Mg2Ir12P7 [P-6] by r²SCAN => CIELAB lightness L* 74, color coordinate a* 2, b* (CIELAB color) -1, chroma (C*ab) 3
HfNbCu₂Si₄ [P4mm] by r²SCAN => partial DOS of Hf 5d states at EF per eV and Hf atom 0.33, partial DOS of Nb 4d states at EF per eV and Nb atom 0.38, partial DOS of Cu 3d states at EF per eV and Cu atom 0.043, partial DOS of Si 3p states at EF per eV and Si atom 0.11
Hf₆SiBi₂ [P6̄2m] by r²SCAN => reflectivity for light of wavelength 450 nm 46 %, reflectivity for light of wavelength 550 nm 60 %, reflectivity for light of wavelength 633 nm 55 %, reflectivity for light of wavelength 650 nm 54 %
BiSbPo3 [R3m] by r2SCAN+rVV10 => DOS at EF with SOC 0.05 per eV per atom